Formula & Symmetry & Functional & Result \\
\hline
C2 N2 O2 Sr1 & Fdd2, orthorhombic & HSE & computed E$_{gap}$ 6.43 eV \\
B2 Nb1 O8 Ta1 & I$\bar{4}$m2, tetragonal & r2SCAN+rVV10 & computed E$_{gap}$ 3.44 eV \\
Be1 Mn3 O4 & P$\bar{4}$3m, cubic & r2SCAN+U & density 4.40 g/cm³; energy relative to the most stable decomposition products 80 meV/atom \\
Mg2CdWN4 & Pmn21 & r²SCAN & formation energy -0.76 eV/atom \\
Ga3 Nb1 Tb1 Zr3 & C2/m, monoclinic & GGA-PBE & formation energy -0.45 eV/atom \\
B6 H6 K2 & Fm$\bar{3}$m, cubic & DD-r2SCANH & computed E$_{gap}$ 7.63 eV \\
As1 Au1 K2 & Cmcm, orthorhombic & HSE & computed E$_{gap}$ 1.51 eV \\
C1 I1 Pa1 & R$\bar{3}$m, rhombohedral & r2SCAN+rVV10 & density 8.30 g/cm³; energy relative to the most stable decomposition products 50 meV/atom; cohesion energy 6.23 eV/atom \\